Simulation summary

crystal & case & method & remark & Bader charge of the reacting W atom at the transition state [e] & Bader charge of the reacting C atom at the transition state [e] & Bader charge of the reacting H atom at the transition state [e] \\
\hline
clean tungsten (110) surface & reaction Zr(NMe2)4 → C8H23N4Zr* + H* (by C-H scission; Zr(NMe2)4 = tetrakis(dimethylamido)zirconium) at a full inhibitor layer of butanethiol (bound by BuSH → C4H9* + S* + ½ H2; 2.7 per nm²), less one molecule per cell,, 1.48 nm² cell & r2SCAN+rVV10 & other bonds change too & 0.21 & 0.14 & -0.19 \\